Computed values

compound & symmetry & system & method & remark & result \\
\hline
ScAlGe & C2/m & (100) surface, 16.4 Å film & DFT-r2SCAN & - & surface energy 1.0 J/m2 \\
GaFe₂Si & P4/mmm & - & DFT-HSE06 & doubtful: the run may have ended in a false, metastable or unconverged electronic or spin state & largest spin moment on one atom 0.038 μB \\